Within rev-vdW-DF2, an ordered monolayer of the carboxylic acid C7H5F9O2 (R-COOH → RCOO* + H*, R = 1H,1H,2H,2H-perfluorohexyl, H* on a surface anion) on bare anatase TiO2(101) (2.58 molecules per nm², 1 per cell) (remark: this kind of calculation missed its lab check; such changes were mostly too negative) is found to have a Φ_coated − Φ_uncoated (step in E_vac at zero band bending) of 0.04 eV.
An ordered monolayer of the carboxylic acid C8H8O2 (R-COOH → RCOO* + ½ H2, R = benzyl) on bare Al(111) substrate (3.63 molecules per nm², 1 per cell) was studied in optB88-vdW on rev-vdW-DF2 geometries (remark: this kind of calculation missed its lab check; such changes were mostly too negative; noisy by about 0.05 eV; a thicker slab binds a little more weakly), where its overlayer-induced change in work function ΔW equals -1.26 eV.
An ordered monolayer of the phosphonic acid C11H26NO3P (R-PO(OH)2 → RPO3H* + ½ H2, R = 11-aminoundecyl) on bare Co(0001) (3.17 molecules per nm², 1 per cell) was studied in rev-vdW-DF2 (remark: this kind of calculation missed its lab check; such changes were mostly too negative), where its overlayer-induced change in work function ΔW equals -1.61 eV.
Within r²SCAN+rVV10 on rev-vdW-DF2 geometries, an ordered monolayer of the amine C10H6F17N (R-NH2 → RNH2*, R = 1H,1H,2H,2H-perfluorodecyl) on bare RuAl(110) (2.66 molecules per nm², 1 per cell) (remark: this kind of calculation missed its lab check; r2SCAN+rVV10's magnetism here may be an artefact; such changes were mostly too negative) is found to have an overlayer-induced change in work function ΔW of -1.10 eV.
Within optB88-vdW on rev-vdW-DF2 geometries, an ordered monolayer of the aminosilane C11H19NSi (O-H* + R-SiMe2(NMe2) → O-SiMe2R* + HNMe2, R = benzyl) on 4H-SiC(0001) with one OH on every top-layer Si atom (2.04 molecules per nm², 1 per cell) (remark: this kind of calculation missed its lab check; on the hexagonally stacked one of this polytype's two terraces; such changes were mostly too negative; the uncoated slab has two close forms, which differ in work function) is found to have a Φ_coated − Φ_uncoated (step in E_vac at zero band bending) of 0.26 eV.
Within optB88-vdW on rev-vdW-DF2 geometries, an ordered monolayer of the phosphonic acid C7H9O3P (R-PO(OH)2 → RPO3H* + ½ H2, R = benzyl) on bare Au(111) substrate (3.92 molecules per nm², 2 per cell) (remark: this kind of calculation missed its lab check; such changes were mostly too negative; noisy by about 0.05 eV; without the herringbone reconstruction) is found to have an overlayer-induced change in work function ΔW of -0.63 eV.
An ordered monolayer of the amine C12H27N (R-NH2 → RNH2*, R = dodecyl) on pristine (10-10) face of AlN (4.32 molecules per nm², 2 per cell) was studied in rev-vdW-DF2 (remark: this kind of calculation missed its lab check; such changes were mostly too negative; protons moved, so the layer isn't quite the equation's product), where its Φ_coated − Φ_uncoated (step in E_vac at zero band bending) equals -0.64 eV.
Within rev-vdW-DF2, an ordered monolayer of the thiol C4H10S (R-SH → RS* + H*, R = butyl, H* on a surface anion) on uncovered (0001) surface of the hexagonal phase of La2O3 (3.74 molecules per nm², 2 per cell) (remark: this kind of calculation missed its lab check; such changes were mostly too negative; includes a rearrangement of the surface) is found to have a Φ_coated − Φ_uncoated (step in E_vac at zero band bending) of -0.44 eV.